Computed values

Formula	Symmetry	System	Theory	Result
ScRhFeCd	F-43m	-	r2SCAN+rVV10	N(E) within ~0.2 eV of E_F 1.387 states/eV per atom; Fermi-surface average of v_F 1.838 10⁵ m/s; DOS spin polarization near E_F -64.81 %; largest local magnetic moment (spin contribution) 2.944 Bohr magnetons
SrGa2Bi	P4/mmm	on the lattice of SrSn2Bi	vdW-DF3-opt1	N(E) within ~0.2 eV of E_F 0.428 states/eV per atom